HSE06 predicts that the (001) facet of thallium mercury chloride (TlHgCl₃) [Pnma] (13.9 Å thick) has an E_vac − E_CBM of 3.1 eV.
r2SCAN gives the (100) surface of Ba2Sr2P2O [I4/mmm] (9.6 Å film) an E_vac − E_CBM of 1.3 eV.
PBEsol predicts that the (110) facet of yttrium scandium nitride (YScN₂) [I4₁/amd] (16.6 Å thick) has an E_vac − E_CBM of 2.7 eV.
optB86b-vdW predicts that an isolated sheet of indium(II) sulfide has an E_vac − E_CBM of 4.8 eV.
r2SCAN gives the (100) facet of K₃H₂F [Immm] (3.9 Å thick) an E_vac − E_CBM of 0.3 eV.
r2SCAN predicts that the (100) facet of barium aluminum sulfide [I422] (7.7 Å thick) has an E_vac − E_CBM of 2.6 eV.
r2SCAN gives the (100) facet of RaAg₂SiSe₄ [I222] (10.3 Å thick) (remark: doubtful: the cells may differ in a second way, such as a distortion that only some of them made, so their differences needn't come from the stated change) an E_vac − E_CBM of 3.8 eV.
HISS predicts that the (100) facet of strontium dioxide [Immm] (6.3 Å thick) has an E_vac − E_CBM of 0.8 eV.
HSE03 predicts that the (001) facet of inverse trirutile Cr₂TeO₆ (13.7 Å thick) has an E_vac − E_CBM of 5.8 eV.
r2SCAN predicts that the (010) facet of cesium barium cadmium oxide (Cs₂BaCd₂O₄) [C2/m] (4.0 Å thick) has an E_vac − E_CBM of 1.1 eV.
PBEsol predicts that the (100) surface of MgC2 [P42/mnm] (15.7 Å film) has an E_vac − E_CBM of 4.4 eV.
r2SCAN predicts that the (11-20) facet of barium hydride nitride [P-3m1] (3.9 Å thick) has an E_vac − E_CBM of 0.9 eV.
HISS predicts that a (100) film of InAlO3 (about 10 Å thick (on the ordered crystal's own axes), with S for the outermost O) has an E_vac − E_CBM of 4.3 eV.
LDA gives the (100) facet of theta-aluminium oxide (22.9 Å thick) an E_vac − E_CBM of 2.7 eV. Experiment gives Al2O3 (amorphous) an electron affinity of 3 eV.
sX-LDA gives a sheet of Bi2S2Te [R3m] (1 layer) (remark: doubtful) an E_vac − E_CBM of 5.4 eV.
r2SCAN+rVV10 gives the (110) facet of intermetallic ZrNiCuAl [F-43m] (4.3 Å thick) an E_vac − E_CBM of 3.9 eV.
PBEsol gives the (11-20) facet of Rb₃HCl₂ [P-3m1] (9.0 Å thick) an E_vac − E_CBM of 1.0 eV.
HSEsol predicts that neutral antisite Cl on the S sublattice in a sheet of AlSCl (36 atoms per supercell) (remark: doubtful) has an E_vac − E_CBM of 4.3 eV.
HISS+SOC predicts that the (010) surface of SrAgBiSe3 [P21/m] (8.4 Å film) has an E_vac − E_CBM of 4.1 eV.
HSE06 predicts that the (010) facet of CuAlSeTe [Cc] (16.3 Å thick) has an E_vac − E_CBM of 3.7 eV.
HSE06 gives the (100) facet of Cs₂MoOCl₅ [I4mm] (7.2 Å thick) an E_vac − E_CBM of 3.9 eV.
WC predicts that the (100) facet of Ba₂HgSbBi [Cmc2₁] (7.4 Å thick) has an E_vac − E_CBM of 3.0 eV.
r2SCAN+D3(BJ) predicts that an isolated sheet of KC₂N₅H₄O₆ [P1] (2 monolayers) (remark: doubtful) has an E_vac − E_CBM of 3.5 eV.
PBEsol gives neutral antisite Se on the S sublattice (site 3 of 9) in a sheet of HfSn₄S₉Se (30 atoms per supercell) an E_vac − E_CBM of 5.6 eV.
r2SCAN predicts that the (100) surface of SnGe [P21] (12.6 Å film, hydrogen-capped) has an E_vac − E_CBM of 4.1 eV.
mBEEF predicts that the (11-20) facet of zinc carbodiimide [R-3m] (9.7 Å thick) has an E_vac − E_CBM of 3.4 eV.
HSE12 gives the (001) facet of cesium barium iodide (Cs₂BaI₄) [C2/m] (9.3 Å thick) an E_vac − E_CBM of 1.5 eV.
PBEsol gives the (010) facet of ordered InAs₀.₄Sb₀.₆ [Cm] (9.0 Å thick) an E_vac − E_CBM of 3.9 eV.
HSE12 predicts that the (100) facet of Fr₂PoCl₄Br₂ [I4/mmm] (7.7 Å thick) has an E_vac − E_CBM of 3.2 eV.
AM05 gives a Ti-for-Sc substitution in a sheet of scandium triiodide (1 of 8 replaced) an E_vac − E_CBM of 4.5 eV.
LDA gives the (100) facet of Ag₂SiSe₃ [Cmc2₁] (12.0 Å thick) an E_vac − E_CBM of 4.6 eV.
r2SCAN predicts that a (110) film of BaPdTe (about 11 Å thick (on the ordered crystal's own axes)) has an E_vac − E_CBM of 2.7 eV.